Simulation summary

crystal & space group & system & functional & remark & result \\
\hline
trigonal Hf$_{3}$ZrS$_{5}$Te$_{3}$ & P3m1, No. 156 & bromine substituting for tellurium (site 3 of 3), 1 in 12 & r2SCAN+D3(BJ) & - & a 3.743 angstrom; c 25.01 angstrom; doped-site bond distance d$_{avg}$, averaged over the 3 nearest neighbours 2.793 angstrom; per-atom volume change ΔV/V$_{0}$ -0.597 % \\
orthorhombic ordered NiGe$_{0.25}$Si$_{0.75}$ & Pmn2$_{1}$, No. 31 & (100) surface plane, 8.3 Å film & LDA & - & calculated electronic band gap 0.0 eV \\
monoclinic InGaSSe & C2/m, No. 12 & germanium substituting for gallium, 1 in 6 & HLE16 & - & net spin magnetisation per cell 0.997 Bohr magnetons; maximum atom-resolved spin moment 0.308 Bohr magnetons \\
monoclinic VSn$_{3}$S$_{6}$Se$_{2}$ & P2/m, No. 10 & lead substituting for tin (site 2 of 3), 1 in 6 & r2SCAN+D3(BJ) & - & average DOS within approximately ±0.4 eV of the Fermi level 0.321 states/eV per atom; spin polarization near the Fermi level 46.76 %; net spin magnetisation per cell 1.796 Bohr magnetons; maximum atom-resolved spin moment 1.126 Bohr magnetons \\
orthorhombic AuAg$_{4}$Al & Cmmm, No. 65 & (100) surface plane, 7.8 Å film & HSE03 & doubtful: it includes the strain energy of another functional's geometry & E$_{surf}$ 0.9 J m⁻² \\
CsNa2H2F & Immm & - & MS1 & - & m$_{e}$* 0.56 m_0 \\
hexagonal YCoGa & P$\bar{6}$2m, No. 189 & - & SevenNet-0 (machine-learned potential) & - & formation energy from the elements -0.5 eV/atom \\
rhombohedral Ba$_{2}$Pt$_{6}$GeAs & R$\bar{3}$m, No. 166 & (10$\bar{1}$0) surface plane, 7.7 Å film & r2SCAN+SOC & - & average DOS within approximately ±0.2 eV of the Fermi level 0.359 states/eV per atom \\
ScAuAg & P4/nmm & (100) surface, 3.5 Å film & HSE06 & - & calculated electronic band gap 0.0 eV \\
trigonal NiRhF$_{6}$ & P312, No. 149 & (11$\bar{2}$0) surface plane, 9.5 Å film & r²SCAN & - & average DOS within approximately ±0.2 eV of the Fermi level 0.460 states/eV per atom; spin polarization near the Fermi level -96.58 %; maximum atom-resolved spin moment 1.921 Bohr magnetons \\
monoclinic TaPtSe$_{3}$Te & Cm, No. 8 & niobium substituting for tantalum, 16.7% Nb & r2SCAN+D3(BJ) & - & average DOS within approximately ±0.4 eV of the Fermi level 0.470 states/eV per atom \\
NaScP2S6 & Fdd2 & - & HSE06 & - & calculated maximum bandgap in the neighbourhood of the Fermi energy 3.764 eV; calculated energy gap between occupied and unoccupied states 3.764 eV \\
MnCoPtGa & F-43m & (110) surface, 8.4 Å film & rev-vdW-DF2 & - & net spin moment 1.2 μB/atom \\
trigonal Hf$_{3}$ZrS$_{7}$Se & P3m1, No. 156 & neutral sulfur monovacancy (site 4 of 7), 36-atom cell, from the pure elements & revTPSS & doubtful: it includes the strain energy of another functional's geometry & E$_{f}$ 3.9 eV \\
Zr2ZnGa3 & R-3m & Y substituting for Zr, 1 in 8 & HSE06 & - & substitution energy 0.2 eV \\
ordered Mg$_{0.2}$Hg$_{0.8}$S$_{0.2}$Te$_{0.2}$Se$_{0.6}$ & Pm & - & N12 & doubtful: it includes the strain energy of another functional's geometry & formation energy from the elements -0.3 eV/atom \\